DFT results

When C4H6Cl10Si4 [P-1, #2] (P = 4 GPa) is calculated with rVV10, the orientationally averaged effective hole mass (harmonic average) is 1.556 m_e.
When Al5PAs3Sb [C2] (C2 order with 50% unlike pairs) is calculated with mBJ, the orientationally averaged effective hole mass (harmonic average) is 0.333 m_e.
When 21R-silicon carbide is calculated with r2SCAN meta-GGA (remark: doubtful: the result may have an error that comes from the set-up or the analysis), the orientationally averaged effective hole mass (harmonic average) is 0.599 m_e. As measured, SiC (4H, P63mc) has a hole mass of 1 m_e (density-of-states).
We ran vdW-DF2 on Zn2SrK2S4 [C2/m, #12] (remark: doubtful) and found that its orientationally averaged effective hole mass (harmonic average) is 0.994 m_e.
We ran rev-vdW-DF2 on In2AlGaSe6 [R3m] (+1.5% uniaxial strain along [11-20]) and found that its orientationally averaged effective hole mass (harmonic average) is 0.676 m_e, its strain energy is 1.214 meV atom⁻¹ and its uniaxial stress (tension positive) is 1.020 GPa.
We ran DFT (PBEsol) on GeSiO4 [Fdd2, #43] (uniaxially strained by +3% along [001], zero transverse strain) and found that its orientationally averaged effective hole mass (harmonic average) is 2.743 m_e, its strain energy is 5.661 meV atom⁻¹ and its uniaxial stress (tension positive) is 4.132 GPa.
When C5N4 [R3c, #161] is calculated with GLLB-SC (remark: doubtful), the orientationally averaged effective hole mass (harmonic average) is 5.013 m_e.
When NbTaAl2O8 [Cm, #8] (-2% biaxial strain parallel to (100)) is calculated with revTPSS, the orientationally averaged effective hole mass (harmonic average) is 2.992 m_e.